| Crystal | Case | Method | Remark | Result |
|---|---|---|---|---|
| an isolated pair of neutral Br and Sr atoms | lowest electronic state found, relative to the separate atoms | scalar-relativistic MP2 | not checked against measurements | interaction energy (1.4 Å apart) 41.26 eV; interaction energy (1.5 Å apart) 28.74 eV; interaction energy (1.6 Å apart) 19.28 eV; interaction energy (1.8 Å apart) 7.569 eV; interaction energy (2 Å apart) 1.410 eV; interaction energy (2.2 Å apart) -1.726 eV |
| gas-phase ligand exchange Ir(acac)(cod) + Si2H6 → IrH(cod) + CH3C(O)CHC(CH3)OSiH2SiH3 | acac: acetylacetonate, cod: 1,5-cyclooctadiene | transition-state theory with Eckart tunneling on r²SCAN-D4//ωB97X-D3(BJ) | not checked against measurements | log10 of the rate constant in cm³ molecule⁻¹ s⁻¹ (100 °C, high-pressure limit) -31.3; log10 of the rate constant in cm³ molecule⁻¹ s⁻¹ (200 °C, high-pressure limit) -26.2; log10 of the rate constant in cm³ molecule⁻¹ s⁻¹ (300 °C, high-pressure limit) -23.0; log10 of the rate constant in cm³ molecule⁻¹ s⁻¹ (400 °C, high-pressure limit) -21.5 |
| hydroxylated (0001) surface of α-Al2O3 with a bridging OH coverage of 15.3 per nm² | ordered monolayer of the silanetriol C12H28O3Si (O-H* + R-Si(OH)3 → O-Si(OH)2R* + H2O, R = dodecyl), grafting density 3.41 molecules/nm², 2 per simulation cell | BEEF-vdW on rev-vdW-DF2 geometries | not checked against measurements; the silanes aren't cross-linked | reaction energy per molecule (from the uncoated surface and the gas, negative if favourable) -0.68 eV |
| CH3CH2CH3* dissociation into CH3CH2CH2* and H* on the Si-terminated C49-TiSi2(021) surface (a < c < b) | - | RPBE//rev-vdW-DF2 | - | energy of the transition state relative to the gas-phase reactant 1.90 eV |